DFT results

[transition-state theory on r2SCAN+rVV10] bare (110) face of tungsten, reaction [S]* + TaCl5 → Cl* + [S]TaCl4* at a full inhibitor layer of butanethiol (bound by BuSH → C4H9* + S* + ½ H2; 2.7 per nm²), 1.48 nm² cell, gas at 10 Pa (remark: not checked against measurements; an unconfirmed saddle; the product can fall back, so it assumes a further step that takes 1 s; the separated products may be too high; with estimated vibrations): log10 of the net rate per site in s⁻¹, ignoring competing reactions (250 °C) = -11.2, log10 of the net rate per site in s⁻¹, ignoring competing reactions (400 °C) = -11.9, log10 of the net rate per site in s⁻¹, ignoring competing reactions (550 °C) = -12.3